DD-RSH-CAM predicts that Ca₄Al₂Si₂O₁₁ (space group C2, no. 5) has a calculated band gap of 8.38 eV. hybrid DFT (HSE06) gives La₂MnO₂Se₂ (space group Cmc2₁, no. 36) a calculated least direct gap of 2.69 eV. r2SCAN+rVV10 predicts that Ho3GaTe2 (space group Immm) has a free path beyond which half of the heat is carried at 300 K by the Boltzmann equation in r2SCAN of 37.8 nm and a share of the heat-carrying phonons' scattering that is by four-phonon collisions at 300 K by the Boltzmann equation in r2SCAN of 10.5 %. r2SCAN+rVV10 gives Ga₂Sb₂C₄N₂H₁₆Se₇ (space group C2/c, no. 15) a net magnetic moment of 0.00 μB per atom.